When interstitial hydrogen near the interfaces of Si3N4 with the two polar faces of Al0.25Ga0.75N (5.4 Å into the amorphous Si3N4 from interface 2, the N face, (000-1), of Al0.25Ga0.75N against Si3N4, bonded to 1 N at charge +1, bonded to 1 Si at charge -1) is calculated with HSE06 (remark: one site in one model), the M_tot (spin) for charge state 0 is 1 μ_B, the closest-neighbor bond length of the H atom, to Si, charge state 0 is 1.426 Å, the IAO charge of the H atom, charge state 0 is -0.17 e and the Hirshfeld spin population of the most spin-polarized atom, N, charge state 0 is 0.57 μ_B.
When V_O–H complex near the a-HfO2/a-InGaZnO4 interface (2.4 Å into the amorphous InGaZnO4 from interface 1) is calculated with HSE06 (remark: one site in one model; the passivant doesn't stay bonded at the defect; its depth differs with its charge), the M_tot (spin) for charge state +3 is 0.00 μ_B, the closest-neighbor bond length of the H atom, to O, charge state +3 is 0.974 Å and the IAO charge of the H atom, charge state +3 is 0.39 e.
We ran HSE06 on missing O atom near the interface of a SiO2 film on Si(110) (5.5 Å into the amorphous SiO2 from interface 2, at a site bonded to 2 Si) (remark: one site in one model) and found that its M_tot (spin) for charge state 0 is 0.00 μ_B and its minimum Si–Si distance across the vacancy (q = 0) is 2.55 Å.
When H_i near the SiO2/Si0.75Ge0.25(001) interface, Si0.75Ge0.25 strained to Si (6.8 Å into the Si0.75Ge0.25 from interface 2, bonded to 1 Ge + 1 Si at charge +1, bonded to 1 Si at charge -1) is calculated with HSE06 (remark: one site in one model), the M_tot (spin) for charge state 0 is 1 μ_B, the closest-neighbor bond length of the H atom, to Si, charge state 0 is 1.597 Å, the IAO charge of the H atom, charge state 0 is -0.10 e and the Hirshfeld spin population of the most spin-polarized atom, Ge, charge state 0 is 0.18 μ_B.
We ran HSE06 on Se substituting for S in free-standing monolayer 1T-HfS2 (remark: such sites, shapes and spins missed their lab check) and found that its total magnetic moment (spin only) in charge state +2 is 0.0 μ_B, its dNN(Se–S), q = +2 is 2.25 Å, its q_Bader(Se), charge state +2 is -0.38 e, its total magnetic moment (spin only) in charge state 0 is 0.0 μ_B, its dNN(Se–Hf), q = 0 is 2.68 Å and its q_Bader(Se), charge state 0 is -1.05 e.
When B_Se in free-standing monolayer 2H-WSe2 is calculated with HSE06 (remark: such sites, shapes and spins missed their lab check), the total magnetic moment (spin only) in charge state +1 is 0.0 μ_B, the dNN(B–W), q = +1 is 2.05 Å, the q_Bader(B), charge state +1 is -0.48 e, the total magnetic moment (spin only) in charge state 0 is 1 μ_B, the dNN(B–W), q = 0 is 2.08 Å and the q_Bader(B), charge state 0 is -0.46 e.
When an O vacancy with added S near the interface of amorphous HfO2 on amorphous InGaZn4O7 (0.6 Å into the amorphous InGaZn4O7 from interface 1) is calculated with HSE06 (remark: one site in one model), the M_tot (spin) for charge state 0 is 0.00 μ_B, the closest-neighbor bond length of the S atom, to Ga, charge state 0 is 2.233 Å and the IAO charge of the S atom, charge state 0 is -0.67 e.
We ran HSE06 on a Si dangling bond (backed by two Ge and one O) with added Br near the interface of HfO2/SiO2 on Si0.75Ge0.25(001) strained to Si (0.4 Å into the Si0.75Ge0.25 from interface 4, the lower (001) face of Si0.75Ge0.25 against SiO2) (remark: one site in one model) and found that its M_tot (spin) for charge state 0 is 0.00 μ_B, its closest-neighbor bond length of the Br atom, to Si, charge state 0 is 2.227 Å and its IAO charge of the Br atom, charge state 0 is -0.21 e.
We ran HSE06 on an N vacancy near the Si3N4-on-Si(001) interface after H addition to the defect (0.1 Å into the Si from interface 1) (remark: one site in one model) and found that its M_tot (spin) for charge state 0 is 0.00 μ_B, its closest-neighbor bond length of the H atom, to Si, charge state 0 is 1.505 Å and its IAO charge of the H atom, charge state 0 is -0.20 e.
When an O vacancy near the interface of Hf0.5Zr0.5O2/SiO2 on Si(001) (2.8 Å into the amorphous Hf0.5Zr0.5O2 from interface 3, the second interface of SiO2 with Hf0.5Zr0.5O2, at a site bonded to 1 Hf + 3 Zr) is calculated with HSE06 (remark: one site in one model), the M_tot (spin) for charge state 0 is 0.00 μ_B and the minimum cross-vacancy Hf-Zr distance, q = 0 is 3.25 Å.
We ran HSE06-D3(BJ) on r2SCAN+rVV10 geometries on a single Si atom on a freestanding h-BN monolayer with one N vacancy (the relaxed defect's two sides differ, and one is called the upper, at the transition state for passing through) and found that its total magnetic moment is 1 μ_B and its calculated zone-center energy gap in a periodic sheet of 71 atoms is 1.79 eV.
We ran HSE06 on a cross-layer V_Se–V_Se divacancy in free-standing monolayer 1T-HfSe2 (remark: the spin is unsure; such sites, shapes and spins missed their lab check) and found that its total magnetic moment (spin only) in charge state +2 is 0.0 μ_B.
We ran HSE06 on interstitial hafnium close to the interface of m-HfO2(001) with amorphous SiO2 (1.1 Å into the amorphous SiO2 from interface 2, bonded to 5 O at charge +4, bonded to 6 O at charge -2) (remark: one site in one model; the defect moves or rebonds away from this site) and found that its M_tot (spin) for charge state +1 is 1 μ_B, its closest-neighbor bond length of the Hf atom, to O, charge state +1 is 1.921 Å, its IAO charge of the Hf atom, charge state +1 is 1.62 e and its Hirshfeld spin population of the most spin-polarized atom, Si, charge state +1 is 0.66 μ_B.
We ran HSE06 on Ti_ad on the Se-terminated surface of free-standing monolayer WSSe (Janus 2H) (remark: the same atoms are lower as another defect; such sites, shapes and spins missed their lab check) and found that its total magnetic moment (spin only) in charge state -1 is 5 μ_B, its dNN(Ti–Se), q = -1 is 2.48 Å, its vertical distance of Ti above the outermost atomic plane, charge -1 is 1.59 Å and its q_Bader(Ti), charge state -1 is 0.76 e.
When interstitial H near the interface of amorphous SiO2 on amorphous InGaZnO4 (model 2) (2.0 Å into the amorphous SiO2 from interface 2, bonded to 1 O at charge +1, bonded to 1 Ga + 1 In at charge -1) is calculated with HSE06 (remark: one site in one model), the M_tot (spin) for charge state +1 is 0.00 μ_B, the closest-neighbor bond length of the H atom, to O, charge state +1 is 0.975 Å and the IAO charge of the H atom, charge state +1 is 0.39 e.
When O_S in free-standing monolayer penta-PdS2 is calculated with HSE06 (remark: such sites, shapes and spins missed their lab check), the total magnetic moment (spin only) in charge state +1 is 1 μ_B, the dNN(O–S), q = +1 is 1.57 Å, the q_Bader(O), charge state +1 is -1.15 e, the total magnetic moment (spin only) in charge state 0 is 0.0 μ_B, the dNN(O–S), q = 0 is 1.65 Å and the q_Bader(O), charge state 0 is -1.11 e.
We ran HSE06 on interstitial H near the interface of SiO2 on the polar faces of Al0.25Ga0.75N (4.8 Å into the Al0.25Ga0.75N from interface 2, the N face, (000-1), of Al0.25Ga0.75N against SiO2, bonded to 1 N at charge +1, bonded to 2 Al + 1 Ga at charge -1) (remark: one site in one model) and found that its M_tot (spin) for charge state 0 is 1 μ_B, its IAO charge of the H atom, charge state 0 is 0.04 e and its Hirshfeld spin population of the most spin-polarized atom, H, charge state 0 is 0.34 μ_B.
We ran HSE06 on V_O–N complex near the a-Al2O3/a-InGaZn4O7 interface (0.2 Å into the amorphous InGaZn4O7 from interface 2) (remark: one site in one model) and found that its M_tot (spin) for charge state -1 is 0.00 μ_B, its closest-neighbor bond length of the N atom, to Al, charge state -1 is 1.874 Å and its IAO charge of the N atom, charge state -1 is -1.17 e.
When free-standing graphene with a ten-atom hole (two fused rings) whose 8 rim atoms each carry one H (in a periodic sheet of 94 atoms) is calculated with r2SCAN+rVV10, the total magnetic moment is 0.00 μ_B, the radius of the widest straight channel through the sheet (to the nuclei) is 2.15 Å, the out-of-plane buckling is 0.02 Å and the largest displacement of an atom as the defect relaxes is 0.33 Å.
We ran HSE06 on vacant O site near the boundary between non-crystalline Al2O3 and non-crystalline SiO2 (5.2 Å into the amorphous Al2O3 from interface 1, at a site bonded to 4 Al) (remark: one site in one model) and found that its M_tot (spin) for charge state -1 is 1 μ_B, its minimum Al–Al distance across the vacancy (q = -1) is 2.83 Å and its Hirshfeld spin population of the most spin-polarized atom, Al, charge state -1 is 0.17 μ_B.
When interstitial Fe inside the layer in free-standing monolayer 2H-WS2 is calculated with HSE06 (remark: the same atoms are lower as another defect; such sites, shapes and spins missed their lab check), the total magnetic moment (spin only) in charge state +2 is 2 μ_B, the dNN(Fe–W), q = +2 is 2.24 Å, the q_Bader(Fe), charge state +2 is 0.49 e, the total magnetic moment (spin only) in charge state +1 is 3 μ_B, the dNN(Fe–W), q = +1 is 2.22 Å and the q_Bader(Fe), charge state +1 is 0.49 e.
When a Si dangling bond backed by two C and one N near the nitrided SiO2/4H-SiC(11-20) interface (depth 0.7 Å in 4H-SiC, interface 1) is calculated with HSE06 (remark: one site in one model), the M_tot (spin) for charge state 0 is 1 μ_B, the closest-neighbor bond length of the Si atom, to N, charge state 0 is 1.772 Å, the IAO charge of the Si atom, charge state 0 is 0.87 e and the Hirshfeld spin population of the most spin-polarized atom, Si, charge state 0 is 0.61 μ_B.
We ran HSE06 on an O vacancy near the o-Hf0.5Zr0.5O2(100)/a-SiO2 interface (0.3 Å into the orthorhombic Hf0.5Zr0.5O2 from interface 1, at a site bonded to 1 Hf + 1 Si + 1 Zr) (remark: one site in one model) and found that its M_tot (spin) for charge state +2 is 0.00 μ_B and its minimum cross-vacancy Si-Zr distance, q = +2 is 3.71 Å.
When H interstitial near the amorphous HfO2/amorphous In3GaZn2O8 interface (5.6 Å into the amorphous HfO2 from interface 2, bonded to 1 Hf + 1 O at charge +1, bonded to 2 Hf at charge -1) is calculated with HSE06 (remark: one site in one model), the M_tot (spin) for charge state -1 is 0.00 μ_B, the closest-neighbor bond length of the H atom, to Hf, charge state -1 is 1.987 Å and the IAO charge of the H atom, charge state -1 is -0.29 e.
We ran HSE06 on the Ge3≡Ge• center near the Ge(001)/nitrided GeO2 interface (0.9 Å into the Ge from interface 1) (remark: one site in one model) and found that its M_tot (spin) for charge state -1 is 0.00 μ_B, its nearest-neighbor distance of the Ge atom, to Ge, charge state -1 is 2.469 Å and its IAO charge of the Ge atom, charge state -1 is -0.12 e.
We ran HSE06 on a Si dangling bond (backed by two Si and one O) with Sb in place of the Si near the interface of HfO2/SiO2 on Si(001) (0.6 Å into the Si from interface 1, the upper (001) face of Si against SiO2) (remark: one site in one model) and found that its M_tot (spin) for charge state 0 is 0.00 μ_B, its closest-neighbor bond length of the Sb atom, to O, charge state 0 is 2.014 Å and its IAO charge of the Sb atom, charge state 0 is 0.61 e.
When a Si dangling bond (backed by two Si and one O) near the interface of Al2O3/SiO2 on Si(001) (0.5 Å into the Si from interface 4, the lower (001) face of Si against SiO2) is calculated with HSE06 (remark: one site in one model), the M_tot (spin) for charge state 0 is 1 μ_B, the closest-neighbor bond length of the Si atom, to O, charge state 0 is 1.651 Å, the IAO charge of the Si atom, charge state 0 is 0.54 e and the Hirshfeld spin population of the most spin-polarized atom, Si, charge state 0 is 0.56 μ_B.
We ran HSE06 on O interstitial near the amorphous Al2O3/amorphous InGaZnO4 interface (3.9 Å into the amorphous InGaZnO4 from interface 1, bonded to 1 Ga + 2 O at charge +2, bonded to 1 Ga + 2 In at charge -2) (remark: one site in one model) and found that its M_tot (spin) for charge state -1 is 1 μ_B, its closest-neighbor bond length of the O atom, to In, charge state -1 is 2.096 Å, its IAO charge of the O atom, charge state -1 is -0.48 e and its Hirshfeld spin population of the most spin-polarized atom, O, charge state -1 is 0.82 μ_B.
We ran HSE06 on an O vacancy with added F near the interface of Al2O3 on As-terminated In0.5Ga0.5As(001) (1.0 Å into the amorphous Al2O3 from interface 1, the upper As-terminated (001) face of In0.5Ga0.5As against Al2O3) (remark: one site in one model) and found that its M_tot (spin) for charge state +1 is 0.00 μ_B, its closest-neighbor bond length of the F atom, to Al, charge state +1 is 1.804 Å and its IAO charge of the F atom, charge state +1 is -0.49 e.
When Cl substituting for S in free-standing monolayer 1T-ZrS2 is calculated with HSE06 (remark: a carrier spreads over the cell; such sites, shapes and spins missed their lab check), the total magnetic moment (spin only) in charge state 0 is 1 μ_B, the dNN(Cl–Zr), q = 0 is 2.73 Å and the q_Bader(Cl), charge state 0 is -0.73 e.
We ran HSE06 on missing N atom near the interface of a Si4O5N2 film on Si(001) (0.4 Å into the amorphous Si4O5N2 from interface 1, at a site bonded to 3 Si) (remark: one site in one model) and found that its M_tot (spin) for charge state -1 is 0.00 μ_B and its minimum Si–Si distance across the vacancy (q = -1) is 2.32 Å.
When V_O–F complex near the a-Al2O3/a-In3GaZn2O8 interface (5.2 Å into the amorphous Al2O3 from interface 1) is calculated with HSE06 (remark: one site in one model), the M_tot (spin) for charge state +1 is 0.00 μ_B, the closest-neighbor bond length of the F atom, to Al, charge state +1 is 1.805 Å and the IAO charge of the F atom, charge state +1 is -0.47 e.